With HISS, we obtain for γ'-MoC (lattice fixed to that of MoN) a lowest q = 0 optical phonon frequency ν$_{opt}$ (minus sign if imaginary) of 168.4 cm⁻¹.